| crystal | space group | case | functional | remark | result |
|---|---|---|---|---|---|
| PbCdSTe | No. 160 | - | PBEsol | - | lowest q = 0 optical phonon frequency ν_opt (minus sign if imaginary) 64.01 1/cm |
| ordered InP0.8Sb0.2 | No. 44 | - | r²SCAN | - | volume 27 Å^3/atom |
| SrLa3Al8 | P3m1 | Zn substituting for Al (site 1 of 4), 1 in 24 | SCAN+rVV10 | - | density of states within about 0.4 eV of the Fermi energy 0.568 states/eV per atom |
| USiSe | No. 139 | point defect Bi_Se, 10% Bi substitution | HSE06 | - | total magnetization of the cell 20.71 μB; max. atomic spin moment m_s 1.894 μB |
| CoGaGe | No. 129 | point defect Mn_Co, substituted fraction x = 1/8 | MACE-MPA-0 (machine-learned potential) | - | energy of substitution 0.3 eV |
| CsTaSBr4 | No. 5 | (100) surface plane, 16.9 Å thick film | r²SCAN | - | ionization potential (IP) 6.9 eV |
| HfZr2S6 | No. 162 | - | MN12-SX | - | calculated energy gap 1.9 eV |
| Ru2CoCuAl4 | No. 99 | (110) surface plane, 10.5 Å thick film | PBEsol | - | nearest-neighbor distance averaged over all atoms 2.480 Å; film thickness measured between the outermost atomic centers 8.619 Å; min. internuclear distance 2.319 Å |
| ZnFePO5 | No. 2 | point defect Sb_P, substituted fraction x = 1/4 | r²SCAN | - | energy of substitution 4.9 eV |
| IrBiSe | P213 | - | HSE06 | - | calculated energy gap 1.2 eV |
| La2Ni2Zn | No. 12 | - | PBEsol | - | volume 20 Å^3/atom |
| Mg2Sc2Pd5Pt7 | No. 121 | - | r2SCAN+SOC | doubtful: it includes the strain energy of another functional's geometry | alloy formation enthalpy from the P4/mmm parent compounds MgScPd6 and MgScPt6 -5.772 meV per atom |
| CoCuIn | No. 63 | point defect Pt_Co, substituted fraction x = 1/8 | PBEsol+DMFT | - | largest paramagnetic-state d-shell local moment at long times 0.840 μB; maximum instantaneous local moment of a d shell 1.579 μB |
| Sc4AgZn2Al | No. 166 | neutral point defect V_Zn, 32-site supercell | PBEsol | - | density of states within about 0.4 eV of the Fermi energy 0.864 states/eV per atom |
| CaYB2O6 | No. 148 | point defect Al_B, substituted fraction x = 1/8 | PBEsol | - | energy of substitution -0.2 eV |
| 2H-tungsten diselenide | No. 194 | - | r2SCAN+D3(BJ) | doubtful | electron band mass 0.49 m_e |
| Ti4SiC2Sb | No. 187 | (11-20) surface plane, 7.8 Å thick film | vdW-DF | - | density of states within about 0.2 eV of the Fermi energy 0.520 states/eV per atom |
| Pt2Au | No. 139 | (110) surface plane, 9.9 Å thick film | HSEsol | - | density of states within about 0.2 eV of the Fermi energy 0.775 states/eV per atom |
| Cr4GeC2As | No. 187 | (11-20) surface plane, 4.4 Å thick film | r²SCAN | - | density of states within about 0.2 eV of the Fermi energy 0.520 states/eV per atom; spin polarization near the Fermi level 34.03 %; max. atomic spin moment m_s 1.822 μB |
| YPdAu4 | R3m | - | r2SCAN+SOC | - | density of states within about 0.4 eV of the Fermi energy 0.414 states/eV per atom |
| ordered Sn0.5Ge0.5S0.5Se0.5 | No. 59 | (100) surface plane, 4.0 Å thick film | HSE06 | - | calculated E_g^dir 2.087 eV |
| Ca2Sc3InO8 | No. 8 | - | r²SCAN | - | electron band mass 1.11 m_e |
| W2IrRh | No. 123 | (110) surface plane, 7.7 Å thick film | SG4 | - | vacuum work function 4.7 eV |
| K2SCl6 | No. 12 | - | PET-OMAD-S (machine-learned potential) | - | lowest q = 0 optical phonon frequency ν_opt (minus sign if imaginary) 16.07 1/cm |
| La2PtCu3Al4 | No. 21 | point defect Hg_Al (site 2 of 3), substituted fraction x = 1/12 | MS-B86bl | doubtful: it includes the strain energy of another functional's geometry | energy of substitution 0.4 eV |
| HfIn2 | - | (001)-oriented film, approx. thickness 13 Å, Ga instead of the outermost In | PBEsol | - | density of states within about 0.2 eV of the Fermi energy 0.430 states/eV per atom |
| ScPtAg | No. 129 | neutral point defect Sc_Ag, 24-atom simulation cell, with respect to the elemental phases | r2SCAN+SOC | doubtful: it includes the strain energy of another functional's geometry | formation energy 0.4 eV |
| ScAg5 | No. 123 | - | HSEsol | - | density of states within about 0.4 eV of the Fermi energy 0.339 states/eV per atom |
| Cs2CuAuCl6 | No. 139 | (100) surface plane, 14.2 Å thick film | r²SCAN | - | E_vac − E_CBM 5.3 eV |
| Ta2Cr | No. 139 | (001) surface plane, 9.7 Å thick film | r2SCAN+rVV10 | - | vacuum work function 4.3 eV |
| ordered Ba0.75Ca0.25 | - | (110)-oriented film, approx. thickness 14 Å, Sr instead of the outermost Ba | PBEsol | - | vacuum work function 2.6 eV |
| La8P3Se5 | No. 166 | neutral point defect V_Se (site 2 of 3), 32-site supercell | LDA | - | density of states within about 0.4 eV of the Fermi energy 0.452 states/eV per atom |